zircon-type yttrium vanadate(100), terminated by O over YVO2, from the bulk band edges by HSE06 -> electron affinity (EA) 4.2 eV
BaRe2O8·H2O(001) [P-1, #2], terminated by half a plane of H over half a plane of O, half a plane of H and 2 O, from the bulk band edges by HSE06 -> electron affinity (EA) 3.0 eV
omeiite (OsAs2) [Pnnm], (110) surface, ending in As over As and 2 Os, from the bulk band edges by r2SCAN -> electron affinity (EA) 4.7 eV
Fe3 O3 Se2 Sr2(100) [Pbam, #55], terminated by O over Fe and SrSe, from the bulk band edges by HSE06 -> electron affinity (EA) 1.8 eV
Mg4 Nb2 O9(10-11) [P-3c1, #165], terminated by O (out of 3 O) over Mg (out of Mg2Nb), O (out of 3 O), 2 O (out of 3 O), MgNb (out of Mg2Nb), 2 O (out of 3 O) and Mg2Nb, from the bulk band edges by HSE06 -> electron affinity (EA) 2.5 eV
Gd5 O12 Y3(011) [I2_12_12_1, #24], terminated by GdO3 over GdY, GdO3 and GdO2, from the bulk band edges by HSE06 -> electron affinity (EA) 0.2 eV
ordered Mg0.5Hg0.25Zn0.25Se(110) [I-42m, #121], terminated by HgZnSe2 over Se, from the bulk band edges by r²SCAN+rVV10 -> electron affinity (EA) 4.8 eV
Cs1 S2 Tb1(0001) [R-3m, #166], terminated by half a plane of Cs over S, from the bulk band edges by HSE06 (remark: 4f levels left out) -> electron affinity (EA) -0.7 eV